Q: What does scalar-relativistic Hartree-Fock give for a pair of neutral Cr and Fe atoms in vacuum (lowest-energy electronic solution found, vs. two non-interacting atoms) (remark: not checked against measurements)?
A: The interatomic potential at 1.1 Å is 40.52 eV, the interatomic potential at 1.2 Å is 27.44 eV, the interatomic potential at 1.3 Å is 19.85 eV, the interatomic potential at 1.4 Å is 14.41 eV, the interatomic potential at 1.5 Å is 10.54 eV and the interatomic potential at 1.6 Å is 7.814 eV.

Q: What does transition-state theory on r²SCAN+rVV10 give for the reaction SiHCl3(g) → SiHCl2* + Cl* (dissociative adsorption; SiHCl2 goes to the As atom and Cl to the Si atom) at the two atoms of one dimer (bare Si and bare As) on otherwise H-passivated Si(001)-2×1 surface (surface cell area 2.36 nm²) (remark: this method missed its lab check on barriers)?
A: The common logarithm of the rate constant in s⁻¹ for the adsorbed reactant to cross the barrier at 800 °C is 7.7.

Task: estimate the r²SCAN result for the Auᵢ defect in cuprite red copper oxide (remark: this charge state isn't settled).
Answer: r_min(Au–Cu), charge state q = +1 2.42 Å

Task: estimate the ωB97M-V//ωB97X-D3(BJ) result for MoOBr₄ → MoBr₄ + O (gas phase) (remark: not checked against measurements; unsure, as CCSD(T) disagrees).
Answer: energy required to break the bond at T = 0 K 4.24 eV

Q: What does scalar-relativistic r²SCAN give for a pair of neutral O and Pd atoms in vacuum (lowest-lying state found, classical elastic scattering, repulsive part of the interaction, O initially at rest, vs. Pd lab kinetic energy) (remark: not checked against measurements)?
A: The Sn(E = 765 eV) is 455 eV Å², the Sn(E = 2295 eV) is 830 eV Å², the Sn(E = 7652 eV) is 1440 eV Å² and the Sn(E = 22955 eV) is 1970 eV Å².

Q: What does B2GP-PLYP-D3(BJ)//ωB97X-D3(BJ) give for the gas-phase dissociative ionization e⁻ + Ge(dmamp)2 → Ge(dmamp)⁺ + dmamp + 2 e⁻ (dmamp: 1-dimethylamino-2-methyl-2-propoxo) (remark: not checked against measurements)?
A: The thermochemical threshold at 0 K is 9.38 eV.

Task: estimate the r²SCAN result for scandium-doped Hf₀.₅Zr₀.₅O₂ in the polar Pca2_1 phase, Sc on 6.25% of cation sites with compensating V_O on 1.56% of O sites ((001) film with εxx = εyy = -2% in the film plane, one quasirandom Hf₁₅Zr₁₅Sc₂O₆₃ supercell, monodomain, index 1 for the long axis, index 3 for the polarization direction relative to fluorite) (remark: not checked against measurements).
Answer: piezoelectric coefficient e31 -0.71 C/m2, piezoelectric coefficient e32 -1.53 C/m2, piezoelectric coefficient e15 -0.03 C/m2 and piezoelectric coefficient e24 0.80 C/m2

Q: What does PW6B95-D3(BJ)//ωB97X-D3(BJ) give for the gas-phase reaction MoOF4 + Si(OCH3)(OSiH3)3 → MoO(CH3O)F3 + SiF(OSiH3)3 (second reactant: a molecular model of a methoxy group; surface modeled: silica) (remark: not checked against measurements)?
A: The ΔrH(298 K) is -46.9 kJ/mol.

Task: estimate the PBEsol result for a single rhodium atom supported on bare m-HfO₂(1̄11) (unreacted on the surface) (remark: the same calculation in r2SCAN+rVV10 missed its lab check; rests on an intact structure that is metastable against reacting with the surface).
Answer: energy required to remove the adatom from the surface to vacuum as a free atom 3.24 eV

Q: What does r²SCAN+rVV10 give for layered hexagonal AlN alloyed with Sc (41.7% of the cation sublattice), flat layers imposed (epitaxially strained to the (0001) plane of the wurtzite phase at +1% biaxial strain, single Al₂₈Sc₂₀N₄₈ SQS)?
A: The V per cation is 21.48 Å3, the axial ratio c/a is 1.330 and the in-plane film stress, averaged over the two in-plane directions (tensile > 0) is -17.1 GPa.

Q: What does r²SCAN give for an O atom (bonded to 3 In and 1 Zn; 3.11 Å from the defect) at an O vacancy holding two H (charge +2; as one H on metal and a hydroxyl; the missing O was bonded to 2 In and 1 Zn; nearest metals In at 2.0 Å, In at 2.3 Å, Zn at 2.7 Å, Ga at 3.4 Å and Ga at 3.6 Å) in InGaZnO₄ in the amorphous phase (remark: such values missed their lab check; a learned potential made the glass; the structure isn't a minimum in HSE06)?
A: The ¹⁷O quadrupole coupling C_Q (eQV_zz/h) is -1.45 MHz and the electric field gradient asymmetry parameter is 0.16.

Q: What does B2GP-PLYP-D3(BJ)//ωB97X-D3(BJ) give for the gas-phase dissociative ionization e⁻ + Mo(O)HCl → Mo(O)H⁺ + Cl + 2 e⁻ (remark: not checked against measurements)?
A: The thermochemical threshold at 0 K is 12.51 eV.

Q: What does r²SCAN ΔSCF on r²SCAN+rVV10 geometries give for a Cl atom (in AlClHO; bonded to Al; accepting an H bond from O) of the adsorbed product of the step O-AlCl2* + H2O → O-AlCl(OH)* + HCl (earlier: AlCl3 monomer binds at O-H and loses Cl as HCl) on α-Al₂O₃ (0001) (hydroxylated, bridging OH: 15.3 nm⁻²) (coverage 0.73 × 10¹⁴ cm⁻²) (remark: its lab check passed, but had no case like this; the product may have lower forms)?
A: The Cl 2p3/2 XPS peak position on a binding-energy scale zeroed at the adsorbate-free surface's vacuum level and calibrated with one measured line is 202.43 eV.

Q: What does rev-vdW-DF2 give for orthorhombic PtF6 [Pnma] (remark: open d shells are described poorly without a U)?
A: The highest phonon wavenumber, LO-TO splitting not included is 666 cm⁻¹, the ZPE is 0.055 eV/atom and the S_vib at 298 K per mole of formula units is 201.5 J/(mol K).

Task: estimate the ωB97M-V/C-PCM//B3LYP-D4 result for the aqueous cleavage of the Si-C bond of Si(OH)3-CH2SiH3 (a cluster model of SiC or SiCO) by HF with H3O⁺ (3 further explicit waters, etchant at 1 mol/L, its parts already together, dissociative path) (remark: this method missed its lab check; no saddle was found, so a constrained structure stands in for it; in ωB97M-V/SMD it lies below a neighboring minimum, so is no barrier from that side).
Answer: G(TS3) − G(separated reactants) at 25 °C for forming the Si–F bond with 2 H transfers 104.6 kJ/mol

Task: estimate the HSE06 result for freestanding 2H-MoS₂ (monolayer, 4% biaxial tensile strain) with one adsorbed Mo atom (remark: depends on the cell's size; the same atoms are lower as another defect; a charge is only barely stable; such values missed their lab check).
Answer: acceptor ionization energy (−1/0) 1.25 eV, transition level ε(−1/0) measured down from the CBM 0.03 eV and ε(0/-1) − E_vac -4.90 eV

Q: What does r²SCAN-D4/SMD//B3LYP-D4 give for the aqueous cleavage of the Si-N bond of Si(NHSiH3)2(OH)-NHSiH3 (a cluster model of silicon nitride) by water (helped by NH4⁺) (3 further explicit waters, etchant at 1 mol/L, associative path) (remark: this method missed its lab check; ωB97M-V's Si-N barriers are far below those from measured etch rates)?
A: The effective activation Gibbs energy at 25 °C (maximum rise above the lowest preceding minimum, reactants included) is 86.4 kJ/mol and the log10 of the Eyring rate constant per bond (s⁻¹) at 25 °C and 1 M etchant is -2.3.

Q: What does r²SCAN give for a Si dangling bond (backed by three Si, a centre of the Pb family) with P in place of the Si near the interface of model 3 of the SiO₂/Si(001) interface (0.9 angstroms inside the silicon from interface 1) (remark: one site in one model; shallow levels aren't counted)?
A: The stable charge state throughout the Si band gap is 0.00 e.

Q: What does r²SCAN+rVV10 give for a 2-atom Al nanocluster on the (0001) face of 4H-SiC, with one hydrogen atom bound to each outermost silicon atom (unreacted on the surface) (remark: this method missed its lab check)?
A: The energy of the heaped or upright form less the flat-lying form is 0.29 eV.

Task: estimate the HSE06 result for t-phase Hf₀.₅Zr₀.₅O₂ (P42/nmc) doped with 3.12% Y (cation-site basis) and 1.56% H (anion-site basis) (0 GPa, Zr₁₆Hf₁₅YO₆₃H quasirandom supercell, single configuration) (remark: not checked against measurements).
Answer: calculated band gap Eg (counting any defect levels) 5.73 eV

Task: estimate the r²SCAN+rVV10//rev-vdW-DF2 result for an adlayer of C6H6 on Al-terminated γ-TiAl(110) (1.37 nm² cell) (remark: not checked against measurements; the slab's lower magnetic state isn't used).
Answer: integral adsorption energy per adsorbate at 0.7 nm⁻² (negative if bound) -0.50 eV, integral adsorption energy per adsorbate at 1.5 nm⁻² (negative if bound) -0.49 eV, integral adsorption energy per adsorbate at 2.2 nm⁻² (negative if bound) -0.48 eV and integral adsorption energy per adsorbate at 2.9 nm⁻² (negative if bound) -0.50 eV

Task: estimate the rev-vdW-DF2 result for tungsten trichloride [R3̄, #148] (remark: has imaginary modes; open d shells are described poorly without a U).
Answer: volume per atom 22.8 Å^3/atom

Task: estimate the HSE06 result for the O_{Te} defect in 2H-molybdenum(IV) telluride [P6₃/mmc, #194] (Δμi = 0 for all elements, relative to the elemental phases) (remark: not checked against measurements).
Answer: formation energy with the Fermi level at midgap -1.18 eV, q minimizing the formation energy E_f(q) at EF = Eg/2 above the VBM 0.00 e and charge-state 0 formation energy (EF at the VB maximum) -1.18 eV

Q: What does PBE0-D3(BJ)//ωB97X-D3(BJ) give for gaseous TiH3⁺ (triplet, rearranged, cation of: titanium trihydride) (remark: the singlet is spin-contaminated, so the true gap is probably about twice this)?
A: The singlet–triplet electronic energy gap (ES − ET) is 0.49 eV.